DFT results

Calculations on the reaction CH3CH(CH3)OH* → CH3CH(CH3)O* + H* on Rh(111) precovered with 1.9 (Cp) per nm² (1.57 nm² cell) with RPBE//rev-vdW-DF2 (remark: the clean surface's cell may differ in width) yield an E_TS(covered) − E_TS(clean), both relative to the gas phase of 0.14 eV.